{"compound": "orthorhombic As1 Cd1 Lu1 Se1", "space_group": "Pnma", "method": "DFT (r2SCAN)", "ε∞ (r2SCAN)": 9.74}
{"compound": "In2Ga7AlAs10", "space_group": "P1", "method": "hybrid DFT (HSE06)", "computed Eg^dir [eV]": 1.33, "computed E_gap with SO coupling [eV]": 1.21}
{"compound": "FeGa", "space_group": "P6/mmm", "method": "DFT (r2SCAN)", "net spin moment [μB per atom]": 0.0}
{"compound": "monoclinic La1 O24 Sb2 W4 Y5", "space_group": "P2", "method": "DFT (r2SCAN)", "E_compound − E_competing phases [meV/atom]": 43}
{"compound": "cubic Cu3 Ga5 S6 Sb2", "space_group": "I-43m", "method": "DFT (r2SCAN)", "volume [Å^3/atom]": 21}
{"compound": "tetragonal Ba3 O5 Pb1", "space_group": "P4/ncc", "method": "r2SCAN+rVV10", "computed band gap Eg [eV]": 1.1}
{"compound": "orthorhombic Ir2 Os1 W1", "space_group": "Pmmn", "method": "DFT (r2SCAN)", "E_form [eV atom⁻¹]": -0.3}
{"compound": "Ca16Hf15TeO48", "space_group": "P-1", "method": "DFT (PBEsol)", "net spin moment [μB per atom]": 0.0}
{"compound": "CdGa2O4", "space_group": "Pnma", "measured": "CdGa2O4 (cubic): formation enthalpy = -1355.6 kJ/mol (298 K)", "method": "hybrid DFT (HSE06)", "E_form [eV atom⁻¹]": -1.7}
{"compound": "rhombohedral Al7 Cr1 O12", "space_group": "R-3", "system": "(0001) facet", "method": "DFT (r2SCAN)", "ionization potential (IP) [eV]": 5.0}
{"compound": "LaNi3Ge3", "space_group": "P4/nmm", "system": "(103) surface, no spin", "method": "DFT (r2SCAN)", "surface formation energy [J m⁻²]": 1.0}
{"compound": "RhTaO4", "space_group": "I41md", "system": "(100) surface", "method": "DFT (r2SCAN)", "surface formation energy [J m⁻²]": 1.2}
{"compound": "orthorhombic Cr1 Mo2 Nb1 O10", "space_group": "Pmc2_1", "method": "r2SCAN+U", "free energy of adsorption ΔG_ads of OH [eV]": 1.15, "OER overpotential [V]": 0.51, "reaction free energy of the OH* → O* step [eV]": 1.09}
{"compound": "monoclinic Ac2 H4 K1 N4 Na1", "space_group": "Cm", "method": "DD-r2SCANH with spin-orbit coupling", "DD-r²SCANH direct–fundamental gap difference Eg,dir − Eg [eV]": 0.25}
{"compound": "Sc2W3C5", "space_group": "R-3m", "method": "DFT (r2SCAN)", "E_form [eV atom⁻¹]": -0.3}
{"compound": "monoclinic Cu3 K3 S7 W2", "space_group": "P2_1", "method": "hybrid DFT (HSE06)", "computed band gap Eg [eV]": 0.4}
{"compound": "orthorhombic Ca1 Ge1", "space_group": "Cmcm", "method": "DFT (r2SCAN)", "density ρ [g/cm³]": 3.80, "cohesive energy [eV atom⁻¹]": 3.74, "DOS at the Fermi level [per eV per atom]": 0.338}
{"compound": "InCrNbO7", "space_group": "P3", "method": "r2SCAN+rVV10", "computed band gap Eg [eV]": 1.9}
{"compound": "tetragonal Ge1 Mn8", "space_group": "I4/mmm", "system": "(110) facet, slab: large", "method": "RPBE", "remark": "relaxed again to a c axis 7% shorter than its try's", "Ead of H using RPBE [eV]": -0.53, "Ead of N using RPBE [eV]": -1.90, "ΔE_H* − ΔE_N* (RPBE) [eV]": 1.37}
{"compound": "orthorhombic Ru2 Si2 Sm1", "space_group": "Pnma", "system": "(102) facet", "method": "DFT (r2SCAN)", "work function Φ [eV]": 3.5}
{"compound": "rhombohedral Cu1 Gd1 O2", "space_group": "R-3m", "method": "DFT (r2SCAN)", "elastic shear modulus [GPa]": 33, "modulus of elasticity in tension [GPa]": 90}
{"compound": "orthorhombic Ga2 In1 Ir2", "space_group": "Pcca", "method": "DFT (r2SCAN)", "density ρ [g/cm³]": 12.81, "cohesive energy [eV atom⁻¹]": 4.84, "DOS at the Fermi level [per eV per atom]": 0.331}
{"compound": "monoclinic H2 O8 Sr1 Te2", "space_group": "C2/c", "method": "r2SCAN, with faces that a learned potential relaxed and DFT didn't", "formation energy of a 5 nm nanoparticle from MLIP-relaxed slabs (no DFT relaxation) [eV atom⁻¹]": -1.335}
{"compound": "monoclinic Ga2 Nd1 O6 Sm1", "space_group": "P2_1/m", "method": "DFT (r2SCAN)", "elastic shear modulus [GPa]": 90, "modulus of elasticity in tension [GPa]": 234}
{"compound": "tetragonal Hf1 Li2 Ni1 O4", "space_group": "P4_122", "system": "neutral missing oxygen atom (V_{O})", "method": "r2SCAN+U", "total magnetic moment change ΔM upon vacancy formation [μ_B]": 0.00}
{"compound": "Ir2Pt2Cu", "space_group": "R-3m", "method": "DFT (r2SCAN)", "E_form [eV atom⁻¹]": -0.1}
{"compound": "CuAl3PN5", "space_group": "C2221", "method": "DD-r2SCANH with spin-orbit coupling", "DD-r²SCANH direct–fundamental gap difference Eg,dir − Eg [eV]": 0.43}
{"compound": "monoclinic N4 Sc4 Zr1", "space_group": "C2/m", "system": "(31-2) facet", "method": "DFT (r2SCAN)", "work function Φ [eV]": 2.5}
{"compound": "burnt lime", "measured": "bulk modulus = 105.9 GPa (lime, adiabatic, ultrasonic)", "method": "DFT (r2SCAN)", "bulk modulus B0 [GPa]": 117}
{"compound": "tetragonal molybdenum(IV) oxide", "space_group": "I4/m", "method": "r2SCAN+U", "elastic shear modulus [GPa]": 32, "modulus of elasticity in tension [GPa]": 89}
{"compound": "orthorhombic Co2 Pb1 Sn1 Ta2 W2", "space_group": "Cmcm", "method": "DFT (r2SCAN)", "site magnetic moment (max.) [μ_B]": 1.33, "μ_0M_s [T]": 0.00, "absolute DOS spin polarization at EF [%]": 0.00, "energetic preference for ferromagnetism over the lowest-lying alternative ordering [meV per magnetic atom]": -4.3}
{"compound": "trigonal Fe8 Ga1", "space_group": "P-3m1", "system": "(0001) facet", "method": "RPBE", "remark": "on (0001), next to Fe", "dissociative adsorption barrier of gas-phase N2 (RPBE) [eV]": 0.45, "DFT-RPBE N2 dissociation barrier relative to the adsorbed molecule [eV]": 0.59, "RPBE transition-state energy for N2 dissociation [eV]": 0.45, "final-state energy EFS for N2 dissociation (adjacent fragments, RPBE) [eV]": -0.48}